Computed values

* niobium iridium germanide NbIrGe in Pnma, compare: structure: RPBE against the same structure RPBE energy relative to the lower-energy structure reported for its trial 103 meV/atom
* VOF3 in Cc, compare: structure: RPBE against the same structure RPBE energy relative to the lower-energy structure reported for its trial -52 meV/atom